{"compound": "amorphous InGaZnO4 of low density (5.53 g/cm³)", "system": "O atom (bonded to 2 In and 2 Zn; to 2 In and 1 Zn without the defect; 2.89 Å from the defect) at an O vacancy (charge 0; the missing O was bonded to 1 In and 2 Ga; nearest metals Ga at 1.5 Å, In at 1.7 Å, Ga at 2.5 Å, Zn at 3.3 Å and In at 3.4 Å)", "method": "r²SCAN", "remark": "not checked against measurements; a learned potential made the glass; with the core hole its sign may differ", "initial-state O 1s binding-energy shift (relative to its element's mean in the defect-free film) [eV]": -0.24, "initial-state O 1s binding-energy shift (relative to the same atom without the defect) [eV]": -0.17}